First-principles data

Ni$_2$YB$_2$C [I4/mmm, tetragonal] / PBEsol+DMFT / computed band gap 0.0 eV [measured: band gap = 0 eV (a metal, no gap)]
Hg6S5Se [C2/m] / optB88-vdW / computed band gap 0.0 eV
ZnSb$_2$ [Pna2$_1$, orthorhombic] / HSEsol+SOC / computed band gap 1.2 eV
ScMg$_2$Ge [P4/mmm, tetragonal] / rVV10 / computed band gap 0.0 eV
GaAl4Sb5 [I-4] / DFT (r2SCAN) / computed band gap 1.4 eV [measured: Al0.8Ga0.2Sb (alloy, F-43m): band gap = 1.49 eV (300 K, cast ingot, p-type 8.6e17 to 2.8e18 cm-3, optical)]
Au$_4$Zr [I4/m, tetragonal] / BEEF-vdW / computed band gap 0.0 eV
BeMgGeSiAs$_4$ [I$\bar{4}$, tetragonal], on the lattice of MnBeGeSiAs4 / hybrid DFT (HSE06) / computed band gap 1.5 eV
MgBa$_2$B$_2$O$_6$ [R$\bar{3}$m, rhombohedral] / HISS / computed band gap 7.6 eV